DFT results

At the PBEsol level, an ordered alloy with Mg on 1 of 16 Ru sites in Ru (P63/mmc) (neutral Ru15Mg cell of symmetry P-6m2, in tension along [0001], other stresses relaxed) shows a true tensile stress (at 1% tensile strain) of 4.82 GPa, a true tensile stress (at 2.5% tensile strain) of 11.4 GPa, a true tensile stress (at 5% tensile strain) of 20.9 GPa, a true tensile stress (at 7.5% tensile strain) of 27.6 GPa, a true tensile stress (at 10% tensile strain) of 31.6 GPa and a true tensile stress (at 12.5% tensile strain) of 33.2 GPa.

According to r2SCAN, CoAl (Pm-3m) (in uniaxial strain normal to (100), lateral lattice held) (remark: run without spin, though a magnetic state lies lower at the highest stress; past the first instability in r2SCAN) has a true tensile stress (at 48% tensile strain) of 40.9 GPa, a true tensile stress (at 51% tensile strain) of 41.3 GPa, a true tensile stress (at 54% tensile strain) of 41.6 GPa, a true tensile stress (at 57% tensile strain) of 41.7 GPa, a true tensile stress (at 60% tensile strain) of 41.7 GPa and a true tensile stress (at 63% tensile strain) of 41.4 GPa.